First-principles data

Crystal	Symmetry	Case	Theory	Remark	Theoretical largest Eg near the Fermi energy [eV]
double perovskite Sr2AlTaO6	Fm-3m	In substituting for Al, 1 in 4	BEEF-vdW	doubtful	3.845